Within r2SCAN, a Zn atom (bonded to 4 O; 3.79 Å from the defect) at interstitial H (charge -1; as a hydroxyl; nearest metals Ga at 2.6 Å, Zn at 2.6 Å, Ga at 2.7 Å, Zn at 2.7 Å and In at 3.0 Å) in amorphous phase of InGaZnO4 (270 K/ps quench) (remark: such values missed their lab check; a learned potential made the glass; it may ionize in a larger cell; metals trap two of the electrons, and in HSE06 such forms are almost never as stable as charge +1; includes a lasting rearrangement of the glass) is found to have a quadrupole coupling C_Q of ⁶⁷Zn of 29.7 MHz and a field-gradient asymmetry η of 0.34.
Within HSE06 on r2SCAN geometries, a Zn atom (bonded to 5 O; 2.51 Å from the defect) at interstitial H (charge -1; as a hydroxyl; nearest metals Zn at 2.5 Å, Ga at 2.5 Å, Ga at 2.6 Å, Ga at 2.8 Å and Ga at 3.2 Å) in amorphous oxide with a metal composition of In:Ga:Zn = 2:3:1 (remark: such values missed their lab check; a learned potential made the glass; metals trap two of the electrons, and in HSE06 such forms are almost never as stable as charge +1) is found to have a quadrupole coupling C_Q of ⁶⁷Zn of 5.3 MHz.
Within HSE06 on r2SCAN geometries, a Zn atom (bonded to 4 O; 3.74 Å from the defect) at an O vacancy (charge +2; the missing O was bonded to 1 In, 1 Ga and 2 Zn; nearest metals In at 2.3 Å, Zn at 2.4 Å, Zn at 2.5 Å, Ga at 3.1 Å and Zn at 3.2 Å) in amorphous oxide with a metal composition of In:Ga:Zn = 4:1:1 (remark: such values missed their lab check; a learned potential made the glass; includes a lasting rearrangement of the glass) is found to have a quadrupole coupling C_Q of ⁶⁷Zn of 29.6 MHz.
A Zn atom (bonded to 4 O at 1.97 to 2.06 Å) in In-Zn-O in the amorphous phase (In:Zn at. ratio 1:1) (sample 1, generated by quenching, no defect introduced) was studied in LAK on r2SCAN geometries (remark: such values missed their lab check; a learned potential made the glass), where its quadrupole coupling C_Q of ⁶⁷Zn equals 20.0 MHz.
Within LAK on r2SCAN geometries, a Zn atom (bonded to 4 O; 3.29 Å from the defect) at an O vacancy holding one H (charge +1; as H on metal; the missing O was bonded to 1 In, 1 Ga and 1 Zn; nearest metals Zn at 1.8 Å, Ga at 2.0 Å, In at 2.7 Å, Zn at 3.3 Å and Zn at 3.4 Å) in amorphous oxide with a metal composition of In:Ga:Zn = 5:1:6 (remark: such values missed their lab check; a learned potential made the glass) is found to have a quadrupole coupling C_Q of ⁶⁷Zn of 43.7 MHz.
Within LAK on r2SCAN geometries, a Zn atom (bonded to 4 O; 3.87 Å from the defect) at an O vacancy (charge +2; the missing O was bonded to 1 In and 3 Zn; nearest metals Zn at 2.0 Å, Zn at 2.0 Å, Zn at 2.3 Å, In at 2.4 Å and In at 3.3 Å) in amorphous oxide with a metal composition of In:Ga:Zn = 1:1:2 (remark: such values missed their lab check; a learned potential made the glass; includes a lasting rearrangement of the glass) is found to have a quadrupole coupling C_Q of ⁶⁷Zn of -22.5 MHz.
A Zn atom (bonded to 4 O; to 5 O without the defect; 2.58 Å from the defect) at an O vacancy holding one H (charge -1; as H on metal; the missing O was bonded to 2 Ga and 2 Zn; nearest metals Ga at 1.3 Å, Zn at 1.8 Å, Zn at 2.0 Å, Zn at 3.1 Å and Ga at 3.6 Å) in amorphous In-Ga-Zn oxide (In:Ga:Zn = 1:3:6) was studied in HSE06 on r2SCAN geometries (remark: such values missed their lab check; a learned potential made the glass; metals trap two of the electrons, and in HSE06 such forms are almost never as stable as charge +1; includes a lasting rearrangement of the glass), where its quadrupole coupling C_Q of ⁶⁷Zn equals 30.1 MHz.
A Zn atom (bonded to 4 O; 3.74 Å from the defect) at an O vacancy (charge +2; the missing O was bonded to 2 Ga and 2 Zn; nearest metals Zn at 1.6 Å, Zn at 2.1 Å, Ga at 2.4 Å, Ga at 2.9 Å and Zn at 3.1 Å) in Ga-Zn-O in the amorphous phase (Ga:Zn at. ratio 1:2) was studied in r2SCAN (remark: such values missed their lab check; a learned potential made the glass; includes a lasting rearrangement of the glass), where its quadrupole coupling C_Q of ⁶⁷Zn equals 23.7 MHz and its field-gradient asymmetry η equals 0.51.